{"compound": "BaBeSi2Te6", "space_group": "P1", "method": "r2SCAN", "formation enthalpy [eV atom⁻¹]": -0.57}
{"compound": "NaMnSe2", "space_group": "P3m1", "method": "r2SCAN", "formation enthalpy [eV atom⁻¹]": -0.83}
{"compound": "TiVO4", "space_group": "I41md", "method": "PBE", "formation enthalpy [eV atom⁻¹]": -2.66}
{"compound": "Lu2Cu2AgAl", "space_group": "Cmcm", "system": "no spin", "method": "r2SCAN", "formation enthalpy [eV atom⁻¹]": -0.32}
{"compound": "Na2FeO3", "space_group": "Cmc21", "method": "r2SCAN", "formation enthalpy [eV atom⁻¹]": -1.61}
{"compound": "SrCrVO5", "space_group": "C2/c", "method": "r2SCAN+U", "formation enthalpy [eV atom⁻¹]": -2.69}
{"compound": "AgBa2GaO5", "space_group": "P4/mmm", "method": "r2SCAN", "formation enthalpy [eV atom⁻¹]": -1.96}
{"compound": "Sr3Sm2Zr4F28", "space_group": "P21/c", "method": "PBE0", "formation enthalpy [eV atom⁻¹]": -4.08}
{"compound": "Ba2GdUO6", "space_group": "Fm-3m", "method": "r2SCAN+U", "formation enthalpy [eV atom⁻¹]": -3.53}
{"compound": "BaZnAl", "space_group": "Pmma", "method": "r2SCAN+rVV10", "formation enthalpy [eV atom⁻¹]": -0.24}
{"compound": "LaGa2H", "space_group": "P3m1", "method": "PBE", "formation enthalpy [eV atom⁻¹]": -0.60}
{"compound": "Gd3Zr2B10", "space_group": "P6/mmm", "method": "PBE", "formation enthalpy [eV atom⁻¹]": -0.70}
{"compound": "Hf2Ru2Rh4B", "space_group": "I4/mmm", "method": "r2SCAN", "formation enthalpy [eV atom⁻¹]": -0.76}
{"compound": "YCo3Ni2", "space_group": "Cmmm", "method": "r2SCAN", "formation enthalpy [eV atom⁻¹]": -0.14}
{"compound": "Tl4SiO4", "space_group": "P-3", "method": "r2SCAN", "formation enthalpy [eV atom⁻¹]": -1.47}
{"compound": "Cs2CrVCl6", "space_group": "P42/mcm", "method": "r2SCAN+U", "formation enthalpy [eV atom⁻¹]": -1.81}
{"compound": "hessite (Ag2Te)", "method": "PBEsol", "formation enthalpy [eV atom⁻¹]": -0.04, "observed": "formation enthalpy -36 kJ/mol (monoclinic, 298 K)"}
{"compound": "Sr2EuPbO", "space_group": "P4/mmm", "method": "r2SCAN+rVV10", "formation enthalpy [eV atom⁻¹]": -1.70}
{"compound": "Nd3Cu3As4", "space_group": "I-43d", "method": "r2SCAN+rVV10", "formation enthalpy [eV atom⁻¹]": -1.00}
{"compound": "FeRuF6", "space_group": "R-3", "method": "r2SCAN+rVV10", "formation enthalpy [eV atom⁻¹]": -2.24}
{"compound": "GdLuSc2Al4", "space_group": "P4/mmm", "method": "r2SCAN", "formation enthalpy [eV atom⁻¹]": -0.44}
{"compound": "ordered Na0.5Li2.5BN2", "space_group": "Cmcm", "method": "r2SCAN", "formation enthalpy [eV atom⁻¹]": -0.89}
{"compound": "BeHPO4·H2O", "space_group": "Cc", "method": "r2SCAN", "formation enthalpy [eV atom⁻¹]": -1.93}
{"compound": "FeReN2", "space_group": "P63/mmc", "method": "r2SCAN", "formation enthalpy [eV atom⁻¹]": 0.14}